As measured, bulk SiC (2H, P63mc) has a band gap of 3.3 eV. With PBE+D3(BJ), we obtain for a 2H-silicon carbide(11-20) slab (10.8 Å film, hydrogen-capped) a computed band gap of 2.85 eV.
With DFT-PBE, we obtain for a Zr3Ti2N5(100) slab (No. 12) (3.5 Å film) a work function of 3.27 eV.
Calculations on CaPt3O4 (No. 223) with DFT-PBE yield a volume of 12.5 Å³ per atom.
Calculations on a 2D slab of Ga3Se2S with DFT (LDA) yield an electron affinity of 3.70 eV.
With PET-MAD-S 1.6 (machine-learned potential), we obtain for ZrTiN2 (P-6m2) a formation energy of -1.88 eV per atom.
Calculations on a TaNbCN(010) slab (No. 8) (9.0 Å film) with MACE-MPA-0 (machine-learned potential) yield a surface energy of 2.28 J/m².
Calculations on a B3 beryllium sulphide(110) slab (5.2 Å film) with DFT-PBE yield an electron affinity of 4.29 eV.
With DFT (LDA), we obtain for the (10-10) surface of LiCu2Sn (P63/mmc) (7.3 Å film) a surface energy of 1.72 J/m².
Calculations on the point defect V_N^0 (site 1 of 6) in In2Ga3AlN6 (No. 156) (36-atom cell, from the pure elements) with MACE-MPA-0 (machine-learned potential) yield a formation energy of 0.84 eV.
With PET-OMAD-S (machine-learned potential), we obtain for Y2ScInN4 (No. 166) a bulk modulus of 168 GPa.
With DFT-PBE, we obtain for Ta3Nb3Fe7 (No. 160) a magnetic moment of 0.67 μB per atom.
With HSE06@PBE, we obtain for a CuPt-ordered In2PAs(11-20) slab (No. 160) (6.3 Å film) a computed smallest direct gap of 1.385 eV.
Calculations on a NaPtInPb(110) slab (No. 216) (7.3 Å film) with DFT-PBE yield a computed band gap of 0.00 eV.
Calculations on the point defect Sb_Se in WVS3Se (No. 156) (1 in 4) with PBE+D3(BJ) yield a density of states within about 0.4 eV of the Fermi level of 0.387 states/eV per atom.
Calculations on Mg substituting for Cd in wurtzite CdS (P63mc) (1 in 18) with DFT-PBEsol yield a substitution energy of -1.56 eV.
With DFT (LDA), we obtain for ScInN2 (R-3m) an electron effective mass of 0.37 electron masses.